Simulation summary

ωB97M-V/SMD//B3LYP-D4 run on the first intermediate in the aqueous cleavage of the Si-N bond of SiF3-NHSi(NH2)3 (a cluster model of silicon nitride) by OH⁻, 3 further explicit waters, etchant at 1 mol/L, associative path; at this point: adduct finished: Wiberg bond index of the Si–N bond to the leaving group = 0.76, partial charge on the central Si from IAO population analysis = 1.95 e, IAO atomic charge on the departing N atom = -1.20 e, Wiberg bond order (WBO) of the new silicon–oxygen bond = 0.68
HSE06 on r2SCAN geometries run on Ga-Zn-O in the amorphous phase (Ga:Zn at. ratio 1:5), O atom (bonded to 2 Ga and 1 Zn; 3.19 Å from the defect) at an O vacancy (charge +2; the missing O was bonded to 2 Ga and 1 Zn; nearest metals Ga at 2.1 Å, Zn at 2.6 Å, Zn at 3.0 Å, Ga at 3.3 Å and Zn at 3.4 Å) (remark: such values missed their lab check; a learned potential made the glass) finished: ¹⁷O C_Q = -4.89 MHz
DD-PBE0 on HSE06 geometries run on HfO2 in Pca21, Si on Hf's site next to Ti on Hf's site, charge +1, spin 1/2, about C1 symmetry, nucleus: Hf with 7 O at 2.08 to 2.25 Å, 3.64 Å from the atom with the most spin (remark: a lower, rearranged state exists; the electron may be partly the host's own; the isotropic part lacks core polarization) finished: isotropic component of the ¹⁷⁷Hf hyperfine tensor = -7.00 MHz, ¹⁷⁷Hf dipolar HFC A_dip (A∥ = A_iso + 2A_dip) = 0.20 MHz
RPBE on rescaled r2SCAN geometries run on hexagonal Al3Ir in P63/mmc, No. 194, suspended (11-20)-oriented film, 0.21 nm in thickness,, number of atomic layers N = 1 (remark: this method missed its lab check on elements' work functions; partly reconstructed from the ideal cut) finished: Φ = 4.57 eV
HSE06 on r2SCAN geometries run on amorphous In-Ga-Zn-O (In:Ga:Zn = 3:2:1), O atom (bonded to 1 In, 1 Ga and 1 Zn; 2.95 Å from the defect) at an O vacancy holding one H (charge +1; as H on metal; the missing O was bonded to 2 In and 2 Ga; nearest metals Ga at 1.8 Å, Ga at 2.1 Å, In at 2.5 Å, In at 2.6 Å and In at 3.6 Å) (remark: such values missed their lab check; a learned potential made the glass) finished: ¹⁷O C_Q = 4.79 MHz
RPBE//rev-vdW-DF2 run on elementary step CH3CH2CHC* → CH3CHCHC* + H* at the Al/Ru-terminated (110) surface of RuAl (remark: not checked against measurements) finished: reaction energy with each species adsorbed separately = -0.05 eV
CCSD(T) with measured sublimation enthalpies run on the reaction 1/2 [RuCl2(CO)3]2(g) + Zn(C2H5)2(g) → Ru(s) + ZnCl2(g) + C2H4(g) + C2H6(g) + 3 CO(g) finished: heat of reaction at 298 K (ΔH) = 0.59 eV
r2SCAN+rVV10 run on polar Pca2_1 Hf0.5Zr0.5O2(001) slab between the Ti faces of two TiN(111) electrodes shorted together, 8 cation planes thick, ordered alloy, rock-salt TiN strained to fit the film, abrupt single-domain model, polarization counted from cubic fluorite, with 1/2 O removed and 1/2 F added for each outermost cation at its top interface, polarized away from the top interface, at the interface that the polarization points toward (remark: not checked against measurements; the film became distorted at an interface; the film reconstructed here) finished: areal density of contacts between oxygen in the film and titanium in the electrode = 22.7 per nm², smallest interatomic separation between film-side O and electrode-side Ti = 2.08 angstrom, mean contact distance between the film's oxygen and the electrode's titanium atoms = 2.18 angstrom, areal density of contacts between hafnium in the film and titanium in the electrode = 12.6 per nm², smallest interatomic separation between film-side Hf and electrode-side Ti = 2.86 angstrom, mean contact distance between the film's hafnium and the electrode's titanium atoms = 3.27 angstrom
DFT-r2SCAN run on orthorhombic ordered Mg0.5Zn0.5O in Pmc21, No. 26, zinc-site iridium, alloy with ordered site occupancies (remark: this charge state isn't settled) finished: d_min(Ir–O), q = -1 = 1.96 angstrom, off-center distance of the Ir dopant, charge state -1 = 0.66 angstrom
r2SCAN on PBEsol geometries run on cubic Ir in Fm-3m, No. 225, random distribution of Ge on the Ir sublattice, N_defects/N_sites = 5.8/100 finished: g(EF), electronic density of states per atom at the Fermi level = 0.84 states/(eV atom)
PBEsol on r2SCAN geometries run on an extra Nb atom in amorphous Ir45Ta55, relaxed from the largest voids, mean over sites (remark: the same calculation in r2SCAN missed its lab check; a learned potential made the glass; single hops understate the barrier to diffusion) finished: minimum migration energy for one hop = 1.95 eV
optB88-vdW//rev-vdW-DF2 run on reaction Al(C2H5)(EtCp)* → Al(C2H5)* + (EtCp)* on Al-terminated Ni2Al3(10-11) (remark: this method puts whole depositions too far uphill; an adsorbate's ring lies on the surface, and has nearly left its metal) finished: reaction energy with each species adsorbed separately = -0.69 eV